Calculated properties

We ran HSE06 hybrid DFT on Ta on Hf's site in HfO2 (Pca21) (net spin 0 μB at charge -3 and 1 μB at charge -4) (remark: such barriers missed their lab check, and real ones can be far lower) and found that its electron capture barrier E$_b$ (classical, CCD, initial charge state q = -3) is 0.08 eV and its Marcus barrier height for electron trapping at the defect with charge -3 is 0.07 eV.

We ran HISS on interstitial Ni in 4H-SiC (P63mc) (net spin 1 μB at charge +1 and 0 μB at charge 0) (remark: the carrier changes its orbital on the way; from an extrapolated curve; such barriers missed their lab check, and real ones can be far lower) and found that its E$_b$,p (classical, CC diagram, q = 0 before capture) is 0.25 eV.

We ran DD-r²SCAN on Pt at the Si position ($\mathrm{Pt_{Si}}$) in β-Si$_3$N$_4$ (P6$_3$/m) (net magnetization 1 μB (q = -3), 0 μB (q = -4)) (remark: an unsure charge correction; such barriers missed their lab check, and real ones can be far lower) and found that its electron capture barrier E$_b$ (classical, CCD, initial charge state q = -3) is 0.26 eV and its Marcus barrier height for electron trapping at the defect with charge -3 is 0.13 eV.

When W at an interstitial site ($\mathrm{W_{i}}$) in wurtzite GaN (P6$_3$mc) (overall spin moment 1 μB when the defect charge is +3, 2 μB when it is +2, metastable arrangement when it is +3) is calculated with DD-r²SCAN (remark: the carrier changes its orbital on the way; from an extrapolated curve; such barriers missed their lab check, and real ones can be far lower), the E$_b$,p (classical, CC diagram, q = +2 before capture) is 0.26 eV.

We ran HSE06 hybrid DFT on Ge at an interstitial site ($\mathrm{Ge_{i}}$) in diamond cubic Si (Fd-3m) (overall spin moment 1 μB when the defect charge is +1, 0 μB when it is 0, metastable arrangement when it is +1) (remark: one charge is never the lowest (negative U); from an extrapolated curve; such barriers missed their lab check, and real ones can be far lower) and found that its electron capture barrier E$_b$ (classical, CCD, initial charge state q = +1) is 0.36 eV and its E$_b$,p (classical, CC diagram, q = 0 before capture) is 0.01 eV.